pristine copper (111) substrate, surface Cu atom (bonded to 9 Cu, and to O of the adsorbate; 0.1 Å above the adsorbate-free surface's top heavy atom; one of 6 alike) beside reacted O3 (split into O2 (on Cu) and O (on Cu)), coverage 1.14 per nm² / r2SCAN ΔSCF on r2SCAN+rVV10 geometries (remark: other products may be lower) / copper 2p3/2 electron binding energy below the Fermi level after calibration against a single experimental peak: 932.41 eV / Cu 2p3/2 CLS relative to the substrate component: -0.39 eV / initial-state contribution to the substrate-referenced copper 2p3/2 binding-energy shift: -0.26 eV / final-state contribution to the Cu 2p3/2 core-level shift relative to the substrate peak: -0.13 eV